Simulation summary

Task: estimate the r2SCAN+rVV10 result for BaAg2Pa2S7 (I4/mmm).
Answer: band center ε_5f − E_VBM of occupied Pa states -2.46 eV, S 3p electron count per atom (filled states) 4.6 and band center ε_3p − E_VBM of occupied S states -3.32 eV

Q: What does r2SCAN+rVV10 give for CaCsAsI₆ (P312, #149)?
A: The band center ε_5p − E_VBM of occupied I states is -0.97 eV.